Calculated properties

crystal, symmetry, system, functional, remark, result
Al2K2Se3S, P1, -, r2SCAN, -, cell volume per atom 29.3 Å³ per atom
Cd2Hg3S2Te3, R3m, -, LDA, doubtful: it includes the strain energy of another functional's geometry, ΔEf -0.27 eV atom⁻¹
Ca-La-Al compound Ca3LaAl8, R3m, "neutral vacancy on the Ca sublattice (next to 12 Al, 1 Ca and 3 La), 48-site supercell", vdW-DF-cx, -, average DOS within approximately ±0.4 eV of the Fermi level 0.536 states/eV per atom
tantalum niobium nitride Ta3Nb5N6, Amm2, -, r2SCAN, -, bulk modulus B 308 GPa
indium gallium antimonide InGa2Sb3, Cmc21, "(110) face, 8.6 Å thick", r2SCAN+D4+SOC, -, conduction band minimum below the vacuum level 3.74 eV
barium silver gold oxide Ba4AgAuO6, Cmcm, -, PBEsol, -, ΔEf -1.97 eV atom⁻¹
AlGeO3(11-20) surface, P-31m, 4.8 Å thick, PET-OMat-S+D3(BJ) (machine-learned potential), -, surface energy σ 1.59 J m⁻²
Ti2TaCo, P4/mmm, -, r2SCAN, -, computed VBM–CBM gap 0.00 eV
TiO2-II, -, "Mn replacing Ti, 1 out of 8", r2SCAN, -, cell spin magnetic moment 3 μ_B; max. atomic spin moment ms 2.612 μ_B
Rh-Pt-Cu compound RhPtCu2, R3m, "(11-20) face, 5.3 Å thick", PBEsol, -, vacuum work function 4.92 eV
TaWSSe3, P-6m2, -, rVV10, -, average DOS within approximately ±0.4 eV of the Fermi level 0.427 states/eV per atom
L12 Ni3Pt, -, "Rh replacing Pt, 1 out of 8", PBEsol, -, average DOS within approximately ±0.4 eV of the Fermi level 1.514 states/eV per atom; degree of spin polarisation around EF -47.86 %; max. atomic spin moment ms 0.772 μ_B
Ca4Au3Sb, I4/mmm, "Ni substituting for Au (14-fold site), 1 in 12", r2SCAN+rVV10, doubtful: it includes the strain energy of another functional's geometry, ΔE_sub 2.19 eV
Ta-W-Mo compound TaW2Mo, P4mm, "(110) face, 9.0 Å thick", HSE12s, -, average DOS within approximately ±0.2 eV of the Fermi level 0.553 states/eV per atom
lithium barium niobium nitride Li3Ba2NbN4, C2/c, "(001) face, 14.3 Å thick", PET-MAD-S 1.6 (machine-learned potential), -, surface energy σ 0.97 J m⁻²
molybdenum silicide MoSi, P4/nmm, "neutral H at an interstitial site, 32-site supercell", r2SCAN, -, average DOS within approximately ±0.4 eV of the Fermi level 0.337 states/eV per atom
Y-Pt-Au-In compound YPtAuIn, F-43m, "neutral Pt-on-Y antisite, supercell size: 32 atoms, reference: pure elements", r2SCAN, -, formation energy 2.88 eV
SnGeO4(100) surface, Pmmm, 7.6 Å thick, HSE03, -, conduction band minimum below the vacuum level 5.63 eV
Ga3N2P, R3, "Ge replacing Ga (next to 3 N and 1 P), 1 out of 12", LDA, -, computed highest occupied to lowest unoccupied eigenvalue gap 0.000 eV
Ta-Pt compound Ta5Pt, Cmmm, -, MACE-MPA-0 (machine-learned potential), -, ΔEf -0.23 eV atom⁻¹
hafnium zirconium titanium telluride HfZr2TiTe8, P2/m, -, HSE06+D3(BJ), doubtful: it includes the strain energy of another functional's geometry, ΔEf -0.95 eV atom⁻¹
Na2SVO4F3, P-1, -, HISS, doubtful, computed maximum bandgap in the neighbourhood of the Fermi energy 4.871 eV
TiNiAl2, P3m1, -, r2SCAN+rVV10, -, average DOS within approximately ±0.4 eV of the Fermi level 0.615 states/eV per atom
Nb-Mo-Pt compound Nb6Mo5Pt, C2/m, "neutral Nb-on-Mo antisite (site 3 of 3), supercell size: 24 atoms, reference: pure elements", r2SCAN, -, formation energy 0.15 eV
potassium niobium oxide KNbO3, R-3, "(11-20) face, 10.9 Å thick", AM05, -, ionisation energy 6.24 eV
La5PAs4(010) surface, Immm, 9.1 Å thick, PBEsol, -, vacuum work function 3.70 eV
V-Ni-Ga compound VNiGa, P-6m2, "(11-20) face, 6.1 Å thick", PBEsol, -, vacuum work function 4.80 eV
rubidium silver telluride RbAg3Te2, P-1, "Co replacing Ag (next to 7 Ag and 3 Te), 1 out of 18", HISS, -, computed maximum bandgap in the neighbourhood of the Fermi energy 1.365 eV; computed highest occupied to lowest unoccupied eigenvalue gap 1.365 eV; cell spin magnetic moment 2 μ_B; max. atomic spin moment ms 1.934 μ_B
Hf5C4N, -, "(100)-oriented film, film thickness ~11 Å, {310}-oriented with respect to the parent cubic axes, O in place of the outermost C", r2SCAN, -, average DOS within approximately ±0.2 eV of the Fermi level 0.246 states/eV per atom
ScBi3S6, P21/m, "(010) surface, 7.7 Å film", HSE06, -, conduction band minimum below the vacuum level 4.02 eV
Ag-Cu compound Ag3Cu4, R-3m, -, PBEsol, -, lowest zone-center optical phonon frequency (negative if imaginary) 39.73 cm^-1
Zr8Sn, -, "(110) film, about 14 Å thick ({100} on the underlying cubic axes), with Hf for the outermost Zr", r2SCAN, -, average DOS within approximately ±0.2 eV of the Fermi level 1.549 states/eV per atom